crystal; symmetry; case; experiment; functional; remark; calculated bandgap energy [eV]
PtS (platinum(II) sulfide); P42/mmc, #131; biaxially strained by -4.5% in the (001) plane; PtS (tetragonal, B17, P42/mmc): band gap 0.64 eV (polycrystal, thermal gap, p-type); GFN1-xTB (tight binding); doubtful: it relaxed to a cell whose proportions differ from the given one's by over 8%; 0.00
Ta2Co; I4/mcm, #140; keeping the Ta2Si lattice; unstrained Ta2Co (C16, I4/mcm): band gap 0 eV (a metal, no gap); DFT (PBEsol); -; 0.00
CaMg2As2; P-3m1, #164; -; -; GW (G₀W₀@LDA); -; 1.92
Cs2HF; P4/mmm; -; -; HSE06@PBE; -; 3.42
antifluorite lithium telluride; Fm-3m, #225; -; -; DFT (PBEsol); -; 2.31
BaRh2; Fd-3m, #227; -; band gap 0 eV (C15, a metal, no gap); DFT-LDA; -; 0.00
Y3MgTl2; P-3m1, #164; -; -; DFT-LDA; -; 0.00
alpha-CsCl; Pm-3m; at 3 GPa; CsCl (Pm-3m) at ambient pressure: band gap 8.3 eV; DFT (PBE); -; 5.99